{"compound": "InGaAl4As6", "space_group": "P3m1", "system": "neutral Al-on-As antisite (site 2 of 6), relative to the pure elements, supercell of 48 atoms", "method": "DFT (r2SCAN)", "remark": "doubtful", "formation enthalpy [eV]": 3.8}